crystal & space group & case & method & remark & result \\
\hline
CdMgC$_2$S$_6$ & R$\bar{3}$ & (0001)-plane biaxial strain: +1%, cell clamped out of plane & r2SCAN meta-GGA & - & harmonic average of the effective mass of holes over crystal directions 1.143 m_0; E$_{strained}$ − E$_{unstrained}$ 1.716 meV per atom; direction-averaged in-plane stress σ$_{ip}$ (positive for tension) 1.494 GPa \\
Na$_2$TaNbO$_6$ & R3 & +2.25% [1$\bar{1}$00]/[0001] shear strain & DFT (PBEsol) & doubtful: the k-points may have missed a band edge, or a crossing of bands & harmonic average of the effective mass of holes over crystal directions 2.574 m_0 \\
Pb$_2$AlBiO$_6$ & Fm$\bar{3}$m & at 12 gigapascals & DFT (PBEsol) & - & harmonic average of the effective mass of holes over crystal directions 0.531 m_0 \\
orthorhombic tridymite (SiO$_2$) & C222$_1$ & - & r2SCAN meta-GGA & doubtful & harmonic average of the effective mass of holes over crystal directions 2.701 m_0 \\
B1 SrSe & - & +2.4% [001] uniaxial strain, lateral dimensions fixed & PBE+D3(BJ) & - & harmonic average of the effective mass of holes over crystal directions 0.426 m_0; E$_{strained}$ − E$_{unstrained}$ 5.298 meV per atom; applied uniaxial stress (σ > 0 for tension) 2.247 GPa \\
In$_2$Ga$_3$AlN$_6$ & P3m1 & (11$\bar{2}$0) plane strained biaxially by -1.6% & DFT (PBE) & - & harmonic average of the effective mass of holes over crystal directions 0.441 m_0; E$_{strained}$ − E$_{unstrained}$ 6.453 meV per atom; direction-averaged in-plane stress σ$_{ip}$ (positive for tension) -4.957 GPa \\
Mg3ZnSe4 & P4/mmm & - & optB88-vdW & - & harmonic average of the effective mass of holes over crystal directions 0.523 m_0; isotropic shear modulus μ (Hill approximation) 41.88 GPa; Young's modulus E in the Hill approximation 102.4 GPa; elastic modulus C$_{11}$ 116.7 GPa; elastic modulus C$_{12}$ 27.96 GPa \\
ordered Sn$_{0.2}$Si$_{0.8}$C & Cm & - & GFN1-xTB (tight binding) & doubtful & harmonic average of the effective mass of holes over crystal directions 0.920 m_0 \\
GeF$_2$ & P2$_1$2$_1$2$_1$ & uniaxial [001] strain of +4.5% & DFT (PBE) & - & harmonic average of the effective mass of holes over crystal directions 2.422 m_0 \\
BiNbO$_4$ & I$\bar{4}$m2 & - & RPBE & - & harmonic average of the effective mass of holes over crystal directions 0.796 m_0 \\
ZrPtS$_2$Se$_2$ & - & atomically thin sheet, ΔL/L$_0$ = +3% along the in-plane direction orthogonal to a shortest lattice vector, other dimensions clamped & revPBE & doubtful & harmonic average of the effective mass of holes over crystal directions 0.375 m_0 \\
NaLi5P2 & P3m1 & - & DFT (PBEsol) & doubtful & harmonic average of the effective mass of holes over crystal directions 0.610 m_0 \\